DFT results

| formula | symmetry | system | functional | remark | result |
|---|---|---|---|---|---|
| ZrTaNbN3 | C2/m | - | DFT-PBE | doubtful: the cells may differ in a second way, such as a distortion that only some of them made, so their differences needn't come from the stated change | mean distance to the nearest neighbour 2.205 Å |
| Zr3HfO8 | Pmm2 | +1.6% biaxial strain in the (100) plane, other dimensions held | DFT-PBE | - | mean distance to the nearest neighbour 2.074 Å; shortest distance from Hf to its first shell of neighbours 2.066 Å; longest distance from Hf to its first shell of neighbours 2.080 Å |
| SnCdPbTe3 | Cm | +4.5% uniaxial strain along [100], other dimensions held | DFT-PBEsol | - | mean distance to the nearest neighbour 3.031 Å; shortest distance from Sn to its first shell of neighbours 3.055 Å; longest distance from Sn to its first shell of neighbours 3.399 Å |
| ReMo3S8 | Imm2 | +1.8% shear strain between [001] and [010] | PBE+D3(BJ) | - | mean distance to the nearest neighbour 2.392 Å; shortest distance from Mo to its first shell of neighbours 2.397 Å; longest distance from Mo to its first shell of neighbours 2.439 Å |
| Pb3Si5 | P3m1 | +4.5% shear strain between [11-20] and [1-100] | rev-vdW-DF2 | - | mean distance to the nearest neighbour 2.487 Å; shortest distance from Si to its first shell of neighbours 2.314 Å; longest distance from Si to its first shell of neighbours 2.359 Å |
| AlFeLa2O6 | R-3 | -4.5% uniaxial strain along [0001], other dimensions held | DFT-PBEsol | - | mean distance to the nearest neighbour 1.984 Å; shortest distance from O to its first shell of neighbours 1.861 Å; longest distance from O to its first shell of neighbours 1.889 Å |
| AlGa3As2Sb2 | R3m | +2.25% biaxial strain in the (0001) plane, other dimensions held | DFT-PBE | - | mean distance to the nearest neighbour 2.583 Å; shortest distance from Sb to its first shell of neighbours 2.678 Å; longest distance from Sb to its first shell of neighbours 2.718 Å |
| VTiO4 | I-4m2 | +3.6% biaxial strain in the (001) plane, other dimensions held | DFT-PBE | - | mean distance to the nearest neighbour 1.973 Å; shortest distance from O to its first shell of neighbours 1.950 Å; longest distance from O to its first shell of neighbours 2.007 Å |